Compound	Space group	Case	Theory	Remark	net spin moment [μB/atom]
Mn$_3$NiPdPt	Pmm2	-	DFT (PBE)	not the ground state	2.22
L12 Fe3Ga	Pm-3m	-1.5% biaxial strain in the (001) plane	DFT (PBE)	-	1.72
KNaFe4As4	Cmmm	spins ferromagnetic	DFT (LDA)	-	0.27
Co$_4$MnNi$_3$	P$\bar{4}$m2	under uniaxial strain of +2% in the [001] direction, other dimensions fixed	DFT (PBEsol)	-	1.46